First-principles data

When one N2 molecule in CaMgSi2O6 glass (at one cell's bottleneck, in a ring of 2 Mg, 4 Si and 6 O atoms, centred 1.74 Å from the nearest atom of the undisturbed glass, closest contact N to Mg 2.38 Å) is calculated with r2SCAN+rVV10 (remark: a learned potential made the glass; bonds of the glass change), the length of the hop over the barrier is 2.0 Å, the largest net move of an atom of the glass in the hop over the barrier is 0.8 Å, the barrier of that single hop from its shallower side (at coarser settings) is 0.14 eV and the barrier of that single hop from its deeper side (at coarser settings) is 0.16 eV.

When one Kr atom in Nb2O5 glass (in the limiting constriction of one cell, whose centre lies 1.54 Å from the nearest atom of the undistorted network, shortest contact 2.62 Å for Kr···O) is calculated with r2SCAN+rVV10 (remark: a learned potential made the glass; bonds of the glass change; the gas only turns or shifts at the saddle), the length of the hop over the barrier is 0.1 Å, the largest net move of an atom of the glass in the hop over the barrier is 0.5 Å, the barrier of that single hop from its shallower side (at coarser settings) is 0.93 eV and the barrier of that single hop from its deeper side (at coarser settings) is 1.16 eV.

When one CH4 molecule in amorphous As2Se3 (at one cell's bottleneck, centred 1.76 Å from the nearest atom of the undisturbed glass, closest contact H to As 2.49 Å) is calculated with r2SCAN+rVV10 (remark: a learned potential made the glass; one of the path's saddles is unconfirmed, so the barrier may be too low; a lower path may be missing), the length of the hop over the barrier is 1.3 Å, the largest net move of an atom of the glass in the hop over the barrier is 0.5 Å, the barrier of that single hop from its shallower side (at coarser settings) is 0.03 eV and the barrier of that single hop from its deeper side (at coarser settings) is 0.12 eV.

When one NH3 molecule in BPSG with an atomic ratio B:P:Si = 3:2:14 (modeled as Si28B6P4O75) (at one cell's bottleneck, in a ring of 9 Si, 1 B, 2 P and 12 O atoms, centred 2.25 Å from the nearest atom of the undisturbed glass, closest contact H to O 2.10 Å) is calculated with r2SCAN+rVV10 (remark: the glass is a bond-switching model; the barrier is only a lower bound for its path; a lower path may be missing), the length of the hop over the barrier is 2.2 Å, the largest net move of an atom of the glass in the hop over the barrier is 0.3 Å, the barrier of that single hop from its shallower side (at coarser settings) is 0.22 eV and the barrier of that single hop from its deeper side (at coarser settings) is 0.59 eV.

When one NO molecule in amorphous SiO2 of ordinary density, built by bond switching (at one cell's bottleneck, in a ring of 7 Si and 7 O atoms, centred 2.33 Å from the nearest atom of the undisturbed glass, closest contact N to O 2.56 Å) is calculated with r2SCAN+rVV10 (remark: the glass is a bond-switching model; the search can miss sites where the gas takes an electron or reacts), the length of the hop over the barrier is 4.0 Å, the largest net move of an atom of the glass in the hop over the barrier is 0.3 Å, the barrier of that single hop from its shallower side (at coarser settings) is 0.30 eV and the barrier of that single hop from its deeper side (at coarser settings) is 0.30 eV.

We ran r2SCAN+rVV10 on one NO molecule in porous OSG (SiCOH) with CH3/Si = 2/3 (Si27C18O45H54 cell) (in the limiting constriction of one cell, whose centre lies 2.66 Å from the nearest atom of the undistorted network, shortest contact 2.71 Å for N···H) (remark: the glass is a bond-switching model; the search can miss sites where the gas takes an electron or reacts; the top is approximate, as no saddle converged) and found that its length of the hop over the barrier is 2.7 Å, its largest net move of an atom of the glass in the hop over the barrier is 0.3 Å, its barrier of that single hop from its shallower side (at coarser settings) is 0.01 eV and its barrier of that single hop from its deeper side (at coarser settings) is 0.03 eV.

We ran r2SCAN+rVV10 on one triplet O2 molecule in Ta2O5 glass (at one cell's bottleneck, in a ring of 6 Ta and 6 O atoms, centred 1.72 Å from the nearest atom of the undisturbed glass, closest contact O to O 2.51 Å) (remark: a learned potential made the glass; the search can miss sites where the gas takes an electron or reacts) and found that its length of the hop over the barrier is 1.6 Å, its largest net move of an atom of the glass in the hop over the barrier is 0.3 Å, its barrier of that single hop from its shallower side (at coarser settings) is 0.01 eV and its barrier of that single hop from its deeper side (at coarser settings) is 0.38 eV.

When one H2 molecule in GeO2 glass (at one cell's bottleneck, in a ring of 11 Ge and 11 O atoms, centred 2.15 Å from the nearest atom of the undisturbed glass, closest contact H to O 2.08 Å) is calculated with r2SCAN+rVV10 (remark: a learned potential made the glass), the length of the hop over the barrier is 4.7 Å, the largest net move of an atom of the glass in the hop over the barrier is 0.5 Å, the barrier of that single hop from its shallower side (at coarser settings) is 0.39 eV and the barrier of that single hop from its deeper side (at coarser settings) is 0.52 eV.